{"formula": "gas-phase protolysis Cu(Me-amd) + N2H4 → Cu(NH2NH) + HMe-amd", "case": "HMe-amd: N,N'-dimethylacetamidine, Me-amd: N,N'-dimethylacetamidinate", "xc": "PW6B95-D3(BJ)//ωB97X-D3(BJ)", "remark": "the same calculation in ωB97M-V missed its lab check on activation energies; the saddle lies below the separated products", "ΔH‡(298 K) relative to separated reactants on the singlet surface [kJ/mol]": -70.6}
{"formula": "Ge-doped 4H-SiC (P6₃mc, 1.56% of C sites substituted, 7.6×10²⁰ cm⁻³)", "case": "periodically repeated neutral dopants, k site coordinated by 4 Si, r2SCAN lattice constants of the pristine host, site symmetry 3m, no SOC", "xc": "TASK on r2SCAN geometries", "remark": "not checked against measurements; another form is close in energy, and other methods may prefer it", "ΔEC on doping (host-core aligned) [eV]": -0.015, "Bloch spectral weight of the CB edge [%]": 88, "CBM weight on Ge [%]": 1.3}
{"formula": "gaseous (1,5-cyclooctadiene)(ethylcyclopentadienyl)iridium (Ir(EtCp)(cod))", "case": "C atom (bonded to 3 H and C), gas phase, single molecule", "xc": "HSE06 ΔSCF on r2SCAN+rVV10 geometries", "remark": "its lab check passed, but lacked some of these elements", "C 1s XPS binding energy on the vacuum scale with single-line experimental calibration [eV]": 290.37, "EB(C 1s) − EB(C 1s of C bonded to 4 H in gas-phase CH4) [eV]": -0.47}
{"formula": "beta-trisilicon tetranitride", "case": "defect pair of a carbon substitutional on silicon and a hydrogen interstitial defect (C_Si–H_i), μ_tot(q = -1) = 0 μB, μ_tot(q = -2) = 1 μB", "xc": "HISS", "remark": "it has rearranged away from the named sites; one charge is never the lowest (negative U)", "generalized coordinate change ΔQ, charge states -1/-2 [amu^½ Å]": 3.63, "largest single-atom relaxation between charge states -1 and -2 [angstrom]": 0.64}
{"formula": "ScBr3", "sg": "R-3", "xc": "RPBE//rev-vdW-DF2", "remark": "not checked against measurements; has imaginary modes", "heat of formation at 298 K from solid scandium and Br2 gas at 1 bar, with harmonic phonons [eV atom⁻¹]": -1.699}
{"formula": "dissociation of adsorbed MoCl5 into adsorbed MoCl4 and Cl on Cl-precovered Mo(110) (8.0 Cl atoms per nm²)", "case": "1.12 nm² of surface per periodic cell", "xc": "harmonic transition-state theory on rev-vdW-DF2", "remark": "this method missed its lab check on clean surfaces' barriers; the barrier may be too high, as the path starts above the reactants' lowest state; the layer rearranges into a higher form than its reference, and a lower one may exist; the barrier may be too low, as DFT didn't follow the whole path; any barrier to entering the layer is left out", "log10 γ (reaction probability per gas-phase collision with the surface, no blocking by the layer, 300 °C)": -0.4}
{"formula": "the gas-phase silylation Si(OCH3)4 + SiH4 → CH3OSi(OCH3)(SiH3)OCH3 + CH3OH", "xc": "ωB97X-D3(BJ)", "length of the reacting Si–O bond in the first reactant [angstrom]": 1.63, "Mayer bond order (MBO) of the reactive Si–O bond in the first reactant": 1.21, "q_Hirshfeld(Si) in the first reactant [e]": 0.55, "reacting H-Si bond distance in reactant 2 [angstrom]": 1.48, "H–Si Mayer bond order in the second reactant (reacting bond)": 0.96}
{"formula": "third activated complex formed as water breaks the Si–N bond of SiF3-N(SiH3)2 (a cluster mimicking silicon nitride) with the help of HF in an aqueous medium", "case": "3 further explicit waters, etchant at 1 mol/L, associative path; at this point: Si-O forms", "xc": "B3LYP-D4/C-PCM", "internuclear distance of the scissile Si–N bond to the leaving group [angstrom]": 1.954, "imaginary frequency magnitude [cm-1]": 87, "d(Si–O) of the forming bond [angstrom]": 3.042, "angle θ between the incipient bond and the bond to the leaving group (LG) [deg]": 86}
{"formula": "gas-phase dissociative ionization e⁻ + HfCp2(NH2) → HfCp(NH2) + Cp⁺ + 2 e⁻", "xc": "r2SCAN-D4//ωB97X-D3(BJ)", "remark": "not checked against measurements", "minimum energy thermochemically required for the reaction at 0 K [eV]": 12.86}
{"formula": "pair of neutral Li and Cd atoms in vacuum", "case": "lowest-energy electronic solution found, vs. two non-interacting atoms", "xc": "scalar-relativistic Hartree-Fock", "remark": "not checked against measurements", "two-body interaction energy at 1.4 Å separation [eV]": 8.311, "two-body interaction energy at 1.5 Å separation [eV]": 6.238, "two-body interaction energy at 1.6 Å separation [eV]": 4.752, "two-body interaction energy at 1.8 Å separation [eV]": 2.866, "two-body interaction energy at 2 Å separation [eV]": 1.682, "two-body interaction energy at 2.2 Å separation [eV]": 0.939}
{"formula": "bare Cu(111)", "case": "ordered monolayer of the alkyne C20H38 (R-C≡CH → RCC* + ½ H2, R = octadecyl), 3.64 molecules per nm², 1 per cell", "xc": "rev-vdW-DF2", "remark": "not checked against measurements", "grafting energy per molecule from the vapour onto the ungrafted surface (favourable when negative) [eV]": -2.18, "SAM formation energy per area vs the unfunctionalized surface and gas-phase precursor (favorable when negative) [eV/nm²]": -7.9, "bare-surface work function Φ0 [eV]": 5.07}
{"formula": "OH-terminated amorphous Al2O3 (7.2 OH nm⁻²)", "case": "inhibitor layer of benzenethiol (bound by PhSH + OH* → C6H5S* + H2O), cell footprint 1.11 nm²", "xc": "optB88-vdW//r2SCAN+rVV10", "remark": "r2SCAN+rVV10 missed its lab check on layers' densities and losses; one patch of a glass that a learned potential made; the full layer is unfavourable at 200 °C and 100 Pa; the slab has a lower form", "reaction energy per additional molecule on increasing the coverage from 1.8 to 2.7 nm⁻² [eV]": 0.21, "reaction energy per additional molecule on increasing the coverage from 2.7 to 3.6 nm⁻² [eV]": 0.23}